{"formula": "Mo(CH2CHCH2)Cp(CO) adsorbed on Mo(111)", "xc": "r2SCAN+rVV10//rev-vdW-DF2", "remark": "the same calculation in rev-vdW-DF2 missed its lab check", "formation energy ΔE_f with respect to solid molybdenum and gaseous CH₄, H₂O and H₂ [eV]": 7.18}
{"formula": "Rh(111) with adsorbed cyclo-CH₂CH₂CH₂CH₂CH₂CH₂CH₂CH", "xc": "r2SCAN+rVV10//rev-vdW-DF2", "remark": "the same calculation in rev-vdW-DF2 missed its lab check; the slab's lower magnetic state isn't used", "formation energy w.r.t. CH₄(g) + H₂(g) [eV]": 5.66}
{"formula": "Zr(CH3)Cp adsorbed on Si-terminated ZrSi2(021) (axes c < a < b)", "xc": "rev-vdW-DF2", "remark": "this method missed its lab check", "E_f [reference phases: Zr(s), CH₄(g), H₂(g)] [eV]": 3.50}
{"formula": "F_i in amorphous InGaZnO₄", "case": "averaged over sites, Fermi level at E_C, chemical potential from ½F₂", "xc": "DFT (r2SCAN)", "remark": "a learned potential made the glass; not checked against measurements", "charged-state formation energy (q = -1) [eV]": -3.15}
{"formula": "Al(Me-amd) adsorbed on Ru(0001)", "case": "Me-amd: N,N'-dimethylacetamidinate", "xc": "optB88-vdW//rev-vdW-DF2", "remark": "the same calculation in rev-vdW-DF2 missed its lab check", "formation energy ΔE_f with respect to solid aluminum and gaseous CH₄, NH₃ and H₂ [eV]": 1.36}
{"formula": "CHCO(ads) on Co(0001)", "xc": "RPBE//rev-vdW-DF2", "remark": "the same calculation in rev-vdW-DF2 missed its lab check", "formation energy referenced to gas-phase CH₄, H₂O and H₂ [eV]": 3.52}
{"formula": "ring species CH(SiH₂)CHCHCHCH adsorbed on hexagonal-phase MoSi₂(101̄1) with Si as the outermost layer", "xc": "RPBE//rev-vdW-DF2", "remark": "the same calculation in rev-vdW-DF2 missed its lab check", "formation energy referenced to gas-phase SiH₄, CH₄ and H₂ [eV]": 6.28}
{"formula": "SiI2OCH(CH2N(CH3)2)(CH3) adsorbed on Ni/Si-terminated NiSi(111)", "xc": "optB88-vdW//rev-vdW-DF2", "remark": "the same calculation in rev-vdW-DF2 missed its lab check", "formation energy (against CH4(g), NH3(g), H2O(g), SiH4(g), HI(g) and H2(g)) [eV]": -0.18}
{"formula": "SiF(ads) on NiSi₂(111) with Si termination", "xc": "RPBE//rev-vdW-DF2", "remark": "the same calculation in rev-vdW-DF2 missed its lab check", "formation energy referenced to gas-phase HF, SiH₄ and H₂ [eV]": -0.65}
{"formula": "O vacancy near the o-Hf₀.₅Zr₀.₅O₂(100)/a-SiO₂ interface", "case": "0.4 Å into the orthorhombic Hf0.5Zr0.5O2 from interface 2, at a site bonded to 1 Hf + 1 Zr, Fermi level at the VBM of orthorhombic Hf0.5Zr0.5O2, against O2 molecules", "xc": "DFT (r2SCAN)", "remark": "one site in one model; not checked against measurements", "ΔH_f (q = +2) [eV]": -1.03, "ΔH_f (q = +1) [eV]": 2.80, "ΔH_f (q = 0) [eV]": 6.56}
{"formula": "+2 charge state of the peroxide created when holes self-trap in amorphous 2:3:1 In-Ga-Zn oxide", "case": "within a few Å of an O atom contributing to the VBM, initially threefold coordinated by Ga (1.80, 1.90, 2.01 Å), electron chemical potential at the CBM, perfect film as reference", "xc": "DD-PBE0", "remark": "a learned potential made the glass; not checked against measurements, and a related check on crystals missed; one site in one model", "charged-state formation energy (q = +2) [eV]": 4.89}
{"formula": "SiHOC(CF₃)(CHC(CF₃)(O)) adsorbed on the Ir(211) surface", "xc": "RPBE//rev-vdW-DF2", "remark": "the same calculation in rev-vdW-DF2 missed its lab check", "ΔE_f (references: H₂O(g), CH₄(g), SiH₄(g), HF(g), H₂(g)) [eV]": 9.24}
{"formula": "N_O defect in a-In-Ga-Zn-O with a cation ratio of In:Ga:Zn = 3:1:2", "case": "on the oxygen site formerly bound to gallium at 1.88 Å, zinc at 1.98 Å and indium at 2.11 and 2.27 Å, Fermi energy at the conduction band edge, with respect to ½N₂ and ½O₂", "xc": "DD-PBE0", "remark": "a learned potential made the glass; not checked against measurements, and a related check on crystals missed; a single hole may be bound too weakly; one site in one model; may include the glass's own relaxation; a lower form of another sort isn't counted", "charged-state formation energy (q = 0) [eV]": 4.87}
{"formula": "interstitial O in amorphous In-Ga-Zn oxide (In:Ga:Zn = 2:1:3)", "case": "at a site where it rests at charge 0 as a peroxide ion, with O bonded to In at 2.16 Å, In at 2.25 Å, In at 2.29 Å, and O bonded to Zn at 2.07 Å, Zn at 2.10 Å, Fermi level at the conduction band minimum, against ½O2", "xc": "DD-PBE0", "remark": "a learned potential made the glass; not checked against measurements, and a related check on crystals missed; one site in one model; includes a lasting rearrangement of the glass", "charged-state formation energy (q = -2) [eV]": -1.24}
{"formula": "Al(acac)Cl adsorbed on Al/Ni-terminated NiAl(110)", "case": "acac: acetylacetonate", "xc": "r2SCAN+rVV10//rev-vdW-DF2", "remark": "the same calculation in rev-vdW-DF2 missed its lab check", "formation energy with Al(s), CH₄(g), H₂O(g), HCl(g) and H₂(g) as reference species [eV]": 1.40}
{"formula": "interstitial O atom in the vicinity of the a-Al₂O₃/a-InGaZnO₄ interface", "case": "2.3 Å into the amorphous Al2O3 from interface 1, bonded to 1 Al + 1 In + 1 O at charge +1, bonded to 2 Al + 1 In at charge -2, Fermi level at the VBM of amorphous InGaZnO4, against O2 molecules", "xc": "HISS", "remark": "one site in one model; includes a wider rearrangement of the stack; not converged with the cell's size; not checked against measurements", "ΔH_f (q = 0) [eV]": 1.04, "ΔH_f (q = -2) [eV]": 5.11}
{"formula": "a Si vacancy near the interface of HfO2/SiO2 on Si0.75Ge0.25(001) strained to Si", "case": "7.3 Å into the Si0.75Ge0.25 from interface 1, the upper (001) face of Si0.75Ge0.25 against SiO2, at a site bonded to 2 Ge + 2 Si, Fermi level at the VBM of Si0.75Ge0.25, against Si", "xc": "DFT (r2SCAN)", "remark": "one site in one model; not converged with the cell's size; not checked against measurements", "ΔH_f (q = 0) [eV]": 3.29, "ΔH_f (q = -1) [eV]": 3.47, "ΔH_f (q = -2) [eV]": 4.00}
{"formula": "CH₃C(CH)CH₃(ads) on Cu(111)", "xc": "RPBE//rev-vdW-DF2", "remark": "the same calculation in rev-vdW-DF2 missed its lab check", "formation energy w.r.t. CH₄(g) + H₂(g) [eV]": 4.91}
{"formula": "SiClOH on CsCl-type RuSi(110) terminated by both Ru and Si", "xc": "rev-vdW-DF2", "remark": "this method missed its lab check", "energy of formation from H₂O(g), SiH₄(g), HCl(g) and H₂(g) [eV]": -2.75}
{"formula": "H interstitial near the Si₄O₅N₂–Si(001) interface", "case": "1.9 Å into the amorphous Si4O5N2 from interface 2, bonded to 1 N at charge +1, bonded to 1 Si at charge -1, Fermi level at the VBM of Si, against H2 molecules", "xc": "HISS", "remark": "one site in one model; its depth differs with its charge; not checked against measurements", "ΔH_f (q = -1) [eV]": 2.29}
{"formula": "+2 charge state of the peroxide created when holes self-trap in amorphous 4:2:3 In-Ga-Zn oxide", "case": "within a few angstroms of one oxygen site at the valence band top, originally bonded to zinc at 1.93 and 2.02 Å and indium at 2.06 Å, Fermi level at the conduction band bottom, relative to the film without the defect", "xc": "HISS", "remark": "a learned potential made the glass; not checked against measurements, and a related check on crystals missed; one site in one model", "charged-state formation energy (q = +2) [eV]": 3.89}
{"formula": "Ta(CH₃O)₃(NH) adsorbed on the nitrogen-terminated (101̄1) face of epsilon-phase TaN", "xc": "rev-vdW-DF2", "remark": "this method missed its lab check", "formation energy with Ta(s), CH₄(g), H₂O(g), NH₃(g) and H₂(g) as reference species [eV]": -3.49}
{"formula": "Al-terminated γ-TiAl(110) surface with adsorbed Al(CH₃CH(CH₂)CH₃)3Cl", "xc": "optB88-vdW//rev-vdW-DF2", "remark": "the same calculation in rev-vdW-DF2 missed its lab check", "formation energy ΔE_f with respect to solid aluminum and gaseous CH₄, HCl and H₂ [eV]": 4.62}
{"formula": "SiH₂Cl on SiCl-covered, Si-terminated CoSi₂(111) (SiCl coverage 5.4 nm⁻²)", "case": "1.12 nm² surface supercell", "xc": "rev-vdW-DF2", "remark": "this method missed its lab check on clean surfaces", "formation energy referenced to gas-phase SiH₄, HCl and H₂ [eV]": -1.62, "adsorption energy penalty vs. the clean surface (positive = weaker binding) [eV]": 0.13}